We ran DFT (r2SCAN) on a Zn atom (bonded to 4 O; 3.76 Å from the defect) at an O vacancy (charge 0; the missing O was bonded to 1 In and 3 Zn; nearest metals Zn at 1.7 Å, Zn at 1.9 Å, Zn at 2.0 Å, In at 2.6 Å and Zn at 3.1 Å) in amorphous In-Zn oxide (In:Zn = 1:5) (remark: not checked against measurements; a learned potential made the glass; it may ionize in a larger cell; with the core hole its sign may differ) and found that its initial-state Zn 1s binding energy relative to the average for zinc in the defect-free film is -0.28 eV and its Zn 1s binding energy shift in the initial-state approximation, relative to the same atom without the defect is 0.13 eV. When a Zn atom (bonded to 4 O; 2.46 Å from the defect) at an O vacancy with one H 3.0 Å away (charge -1; as H on metal; the missing O was bonded to 1 In and 3 Zn; the metals nearest to the vacant site are Zn at 1.4 Å, Zn at 1.5 Å, In at 2.1 Å, Zn at 2.5 Å and Zn at 3.2 Å) in amorphous indium-zinc oxide (1:3 In:Zn) is calculated with DFT (r2SCAN) (remark: not checked against measurements; a learned potential made the glass; it may ionize in a larger cell; metals trap two of the electrons, and in HSE06 such forms are almost never as stable as charge +1; without the cell's charged background, about 0.2 eV higher per unit of positive charge; with the core hole its sign may differ), the initial-state Zn 1s binding energy relative to the average for zinc in the defect-free film is 0.18 eV and the Zn 1s binding energy shift in the initial-state approximation, relative to the same atom without the defect is 0.37 eV. We ran DFT (r2SCAN) on a Zn atom (bonded to 4 O; 2.59 Å from the defect) at interstitial H (charge +1; as a hydroxyl; nearest metals Zn at 2.3 Å, Zn at 2.4 Å, Zn at 2.6 Å, Zn at 2.6 Å and Zn at 2.6 Å) in amorphous indium-zinc oxide (1:2 In:Zn) (remark: not checked against measurements; a learned potential made the glass; without the cell's charged background, about 0.2 eV higher per unit of positive charge; with the core hole its sign may differ) and found that its initial-state Zn 1s binding energy relative to the average for zinc in the defect-free film is 0.44 eV and its Zn 1s binding energy shift in the initial-state approximation, relative to the same atom without the defect is 0.13 eV. We ran DFT (r2SCAN) on a Zn atom (bonded to 4 O; 3.83 Å from the defect) at an O vacancy holding one H (charge +1; as H on metal; the missing O was bonded to 3 Ga; nearest metals Ga at 1.8 Å, Ga at 1.9 Å, Ga at 2.5 Å, Zn at 3.4 Å and Zn at 3.6 Å) in amorphous gallium-zinc oxide (1:2 Ga:Zn) (remark: not checked against measurements; a learned potential made the glass; includes a lasting rearrangement of the glass; without the cell's charged background, about 0.2 eV higher per unit of positive charge; with the core hole its sign may differ) and found that its initial-state Zn 1s binding energy relative to the average for zinc in the defect-free film is 0.08 eV and its Zn 1s binding energy shift in the initial-state approximation, relative to the same atom without the defect is -0.10 eV. We ran DFT (r2SCAN) on a Zn atom (bonded to 4 O; 3.91 Å from the defect) at an O vacancy (charge +2; the missing O was bonded to 1 In and 2 Zn; nearest metals Zn at 1.9 Å, Zn at 2.2 Å, Zn at 2.6 Å, In at 3.0 Å and In at 3.4 Å) in amorphous 1:1:4 indium-gallium-zinc oxide (remark: not checked against measurements; a learned potential made the glass; without the cell's charged background, about 0.2 eV higher per unit of positive charge; with the core hole its sign may differ) and found that its initial-state Zn 1s binding energy relative to the average for zinc in the defect-free film is -0.54 eV and its Zn 1s binding energy shift in the initial-state approximation, relative to the same atom without the defect is -0.07 eV.